Crystal, Space group, Case, Method, Result
As3 Nb5 P3 Ta1, Imm2, "neutral vacant niobium site (site 2 of 5), supercell of 48 atoms", HSEsol, density of states within about 0.4 eV of the Fermi level 0.260 states/eV per atom
MnFe3Ni6, P21/m, -, PET-OMat-S (machine-learned potential), bulk modulus 170 GPa